| compound | space group | method | result |
|---|---|---|---|
| rhombohedral Mg3MoO6 | R3, no. 146 | DFT (r2SCAN) | density 4.20 g/cm³; energy above competing phases 44 meV/atom; cohesive energy 5.42 eV/atom |
| FeB-type ZrGe | - | DFT (r2SCAN) | density 7.23 g/cm³; energy above competing phases -27 meV/atom; cohesive energy 5.65 eV/atom; states at Fermi level 0.17 per eV per atom |
| hexagonal CaGa5 | P6/mmm, no. 191 | DFT-LDA | density 5.65 g/cm³; states at Fermi level 0.37 per eV per atom |
| cubic HfOsSb | F-43m, no. 216 | DFT (r2SCAN) | density 12.93 g/cm³; energy above competing phases 95 meV/atom; cohesive energy 6.10 eV/atom; states at Fermi level 1.11 per eV per atom |